Computed values

formula & symmetry & case & method & remark & result \\
\hline
cubic diamond (C) & - & N at a substitutional site, overall spin moment 1 μB when the defect charge is 0, 0 μB when it is -1 & r²SCAN & such energies were too low in their lab check & vertical emission energy for radiative electron capture at charge state 0 0.05 eV; vertical optical ionization energy, electron to the conduction band, initial charge state -1 0.58 eV; photon energy of vertical emission on hole capture at charge -1, if radiative 3.78 eV; vertical excitation energy from the VBM to the defect level, initial charge state 0 4.31 eV \\
beta-Ga2O3 & - & O vacancy next to a Be atom occupying a Ga lattice site, Ga site with 6 O neighbours at a mean 2.00 Å and O site with 3 Ga neighbours at a mean 1.87 Å, magnetic moment 1 μ_B at q = 0 and 0 μ_B at q = -1, metastable configuration at q = 0 & HSE & one charge is never the lowest (negative U) & configuration coordinate displacement ΔQ for the 0/-1 transition 3.16 amu^½ Å; largest single-atom relaxation between charge states 0 and -1 0.24 Å \\
glassy InGaZnO4 & - & one Kr atom & PBE0-D3(BJ) on r2SCAN+rVV10 geometries & not checked against measurements; a learned potential made the glass; in some cells a lower path may be missing, or the gas only turns or shifts at the saddle, or one of the path's saddles is unconfirmed, so the barrier may be too low & overall permeation barrier along the optimal minimum-energy path (MEP) through the glass, referenced to the isolated gas species (5-cell median) 4.69 eV \\
(111)Si/SiO2 structure (model no. 2) & - & Si atom (bonded to 3 Si at 2.37 to 2.38 Å; 0.0 Å from the defect's centre; 1.2 Å into the Si from the interface) at a Si dangling bond (backed by three Si, a centre of the Pb family) (charge -1; 1.2 Å into the Si from the interface) in a stack & HSE06 ΔSCF & atoms' shifts narrowly missed their lab check; one small model of the interface; the frozen core made Si's shifts 12% too large in test molecules & E_B(Si 2p, with defect) − E_B(Si 2p, same atom without defect) -1.52 eV \\
ZrHfO4 & No. 7 & W atom occupying a Hf lattice site next to a Ga atom occupying a Hf lattice site, polar orthorhombic phase, Hf and Zr in alternate (001) planes, charge -2, spin 3/2, about C1 symmetry, nucleus: O with 2 Zr at 2.11 to 2.23 Å, 1 W at 2.19 Å and 1 Hf at 2.26 Å, 2.19 Å from the atom with the most spin & DD-PBE0 on HSE06 geometries & - & ¹⁷O Fermi contact term -3.65 MHz; electron–nuclear dipolar coupling constant T for ¹⁷O (A∥ = A_iso + 2T) 1.60 MHz; ¹⁷O nuclear quadrupole coupling e²Qq/h -1.86 MHz; net spin within the atom's Voronoi cell 0.081 electrons \\
ferroelectric t-BaTiO3(001) (P4mm) between (001)-oriented iron plates with no voltage across them & - & 16 cation planes thick, ending in TiO2 below and BaO above, bcc Fe strained to fit the film, abrupt single-domain model, polarized away from the top interface, reached by spontaneous reversal from the opposite polarity & r2SCAN+rVV10 & not checked against measurements; carriers spilled into the film in r2SCAN+rVV10, so barriers and fields reflect a pinned band edge, not the interface & internal electric field along the film normal (positive along the polarization) -0.1 MV/cm \\
amorphous In-Ga oxide (In:Ga = 1:2) & - & Ga atom (bonded to 4 O at 1.82 to 1.87 Å), defect-free, quenched sample 6 & r2SCAN with semicore states & such values missed their lab check; a learned potential made the glass & ⁷¹Ga C_Q -20.9 MHz \\
the reaction Hf(CH3O)(MeCp)2(NH3)* → Hf(CH3OH)(MeCp)2(NH2)* on Hf/N-terminated HfN(100) & - & - & harmonic transition-state theory on RPBE//rev-vdW-DF2 & the path's real top is probably higher; only an estimate, as no saddle converged & log10 of the forward rate constant in s⁻¹ at 200 °C 2.6; log10 of the forward rate constant in s⁻¹ at 300 °C 4.2; log10 of the forward rate constant in s⁻¹ at 400 °C 5.3; lg(k_rev/s⁻¹) at 300 °C 8.4 \\
amorphous In-Ga-Zn oxide (In:Ga:Zn = 2:3:1) & - & O atom (bonded to 1 In, 1 Ga and 1 Zn; 2.88 Å from the defect) at an O vacancy holding one H (charge -1; as H on metal; the missing O was bonded to 1 In, 2 Ga and 1 Zn; nearest metals Ga at 1.6 Å, Ga at 1.8 Å, Zn at 2.5 Å, In at 2.8 Å and Ga at 3.3 Å) & HSE06 on r2SCAN geometries & such values missed their lab check; a learned potential made the glass; metals trap two of the electrons, and in HSE06 such forms are almost never as stable as charge +1 & ¹⁷O quadrupolar coupling constant C_Q -5.48 MHz \\
Cu & Fm-3m & step along [1-10] on the (110) surface, unreconstructed, one layer high & LDA on rescaled PBEsol geometries & not checked against measurements; not converged with the slab's thickness or the k-mesh; not resolved from the numerical error & step-step interaction coefficient A (energy per unit length A/w², terrace width w) 80 meV Å \\
rhombohedral Bi3SbTe6 & No. 166 & Sn atom occupying a Te lattice site, site 6c of an ordered alloy, 3 Bi neighbours, ⟨d⟩ = 3.07 Å, most favourable growth regime, elemental-referenced chemical potentials of -0.35 eV (Sn) and -0.22 eV (Te) & r2SCAN+rVV10 with HSE06 band edges & not checked against measurements & formation energy at the VBM for charge state -2 2.20 eV; formation energy with the Fermi level at midgap 1.50 eV \\
wurtzite GaN & - & H interstitial defect next to a Li atom occupying a Ga lattice site, charge -1, atom: Ga with 4 N at 1.91 to 1.97 Å and 1 Li at 2.66 Å, 2.7 Å from the defect & HSE06 ΔSCF on r2SCAN geometries & such values missed their lab check, which had only other elements & binding-energy shift of the Ga 2p photoemission peak from its position in the defect-free material -0.57 eV \\